{"formula": "HgAgRbCl4", "sg": "P2_1/m, no. 11", "xc": "r²SCAN+rVV10", "formation energy from the elements [eV/atom]": -1.19}